Computed values

Q: What does SevenNet-0+D3(BJ) (machine-learned potential) give for the lead hafnium titanium oxide Pb$_{2}$HfTiO$_{6}$ (P2$_{1}$/c, No. 14)?
A: The cell volume per atom is 13 Å³/atom.